Calculated properties

[PBEsol] (001) monoclinic SnAgYTe₃ surface [P2₁/m], 9.4 Å thick: EA = 3.99 eV
[HSE06] monoclinic SnGeSTe [Pm], free-standing 2D crystal, layer number N = 1 (remark: doubtful): EA = 4.15 eV
[r2SCAN+rVV10] (10-10) rhombohedral MoVF₆ surface [R-3], 7.4 Å thick: EA = 6.18 eV
[r2SCAN] CsScS2 [R3m], (11-20) surface, 13.4 Å film: EA = 1.82 eV
[HSE06] (010) orthorhombic AlAgS₂ surface [Pna2₁], 7.9 Å thick: EA = 3.52 eV
[HSE03] (100) tetragonal Zn₂MgSSe₂ surface [I-4m2], 4.0 Å thick: EA = 3.13 eV
[HSE03] (010) monoclinic CuLaCaTe₃ surface [P2₁/m], 4.3 Å thick: EA = 3.15 eV
[r2SCAN+D3(BJ)] monoclinic PtZrSSe₃ [Cm], free-standing 2D crystal, layer number N = 1 (remark: doubtful): EA = 4.83 eV
[HSE06] InSnBr3 [R-3], (10-11) surface, 12.8 Å film: EA = 3.18 eV
[HLE16] SrSiAs2, (110) film, about 10 Å thick (on the ordered crystal's own axes), with P for the outermost As: EA = 3.65 eV
[PBEsol] (10-10) rhombohedral AuAg₃Se₂ surface [R32], 8.4 Å thick: EA = 4.96 eV
[HISS] (11-20) trigonal Al₄PAs₃ surface [P3m1], 9.9 Å thick: EA = 3.65 eV
[PBEsol] (110) orthorhombic Y₂SrTe₄ surface [Cmcm], 8.3 Å thick: EA = 3.73 eV
[HSE06] Ba2CaTeO6 [Fm-3m], (110) surface, 8.9 Å film: EA = 2.68 eV
[r2SCAN+D3(BJ)+SOC] monoclinic Ga₅InTe₃Se₃ [Cm], free-standing 2D crystal, 2-layer-thick film (remark: doubtful): EA = 3.55 eV
[r2SCAN+SOC] BaAl2S4 [P4/nbm], (100) surface, 15.3 Å film: EA = 2.51 eV